Calculated properties

compound & space group & case & theory & remark & highest phonon wavenumber at q = 0 (without LO–TO splitting) [cm⁻¹] \\
\hline
AsTe & I4/mmm, #139 & - & HSE06 & without LO-TO splitting & 241 \\
AlCdPt$_2$In$_2$ & P-4m2, #115 & using the MgCdPt$_2$In$_2$ cell parameters & PBEsol & without LO-TO splitting & 220 \\
AgVF6 & C2/m & - & PBEsol & without LO-TO splitting & 621 \\
CsVN2 & Fd-3m & - & r2SCAN & without LO-TO splitting & 1036 \\